## (100)-oriented BeCdSn₂P₄ surface (I-4), 8.5 Å film
r2SCAN results
surface energy σ: 0.9 J/m²